First-principles data

Formula & Space group & System & Theory & Surface energy [J/m2] \\
\hline
rhombohedral Ti$_{3}$MoC$_{4}$(01$\bar{1}$2) slab & R$\bar{3}$m, rhombohedral & top layer a half-occupied layer of C, then a half-occupied layer of Ti, a half-occupied layer of C and TiMo & r2SCAN & 2.8 \\
monoclinic V(CO$_{3}$)$_{2}$(1 0 $\bar{4}$) slab & P2$_{1}$/c, monoclinic & top layer O, then O and O & r2SCAN+U & 0.4 \\
orthorhombic Fe$_{2}$B(1 1 1) slab & Fddd, orthorhombic & top layer Fe, then 2 Fe & r2SCAN & 2.9 \\
rock-salt ScN(1 0 0) slab & Fm$\bar{3}$m, cubic & top layer ScN, then ScN & r2SCAN & 1.4 \\
tetragonal YRh$_{4}$ZnIn$_{2}$(1 0 1) slab & P4/mmm, tetragonal & top layer a half-occupied layer of YZn, then Rh & r2SCAN & 1.8 \\
Zr4N & Cmce & (110) surface, ending in half a plane of N over 2 Zr & r2SCAN & 2.1 \\
alumotantite (AlTaO$_{4}$) & - & (1 1 0) slab, top layer O, then Al & r2SCAN & 1.4 \\
monoclinic CuC$_{4}$N$_{2}$H$_{4}$Cl$_{2}$(0 0 1) slab & C2/m, monoclinic & top layer Cl, then 2 H & r2SCAN+rVV10 & 0.3 \\